AMSET (on r²SCAN's bands) predicts that TlAgSe (thallium silver selenide) (Pnma) has an electron mobility in the photodiode of 88.9 cm²/(V s) and a photodiode hole mobility μ_h of 27.4 cm²/(V s). AMSET (on HSE06's bands) gives InSb3Se6 (R3m) an electron mobility in the photodiode of 244.4 cm²/(V s) and a photodiode hole mobility μ_h of 83.7 cm²/(V s). AMSET (on HSE06's bands) predicts that GeSiSe3 (C2/m) has an electron mobility in the photodiode of 107.2 cm²/(V s) and a photodiode hole mobility μ_h of 20.9 cm²/(V s). AMSET (on r²SCAN's bands) predicts that Ba2ThO4 (barium thorium oxide) (Pbam) has an electron mobility in the photodiode of 23.7 cm²/(V s) and a photodiode hole mobility μ_h of 3.6 cm²/(V s). AMSET (on r²SCAN's bands) gives PbSeO4 (P21/c) an electron mobility in the photodiode of 7.4 cm²/(V s) and a photodiode hole mobility μ_h of 1.0 cm²/(V s).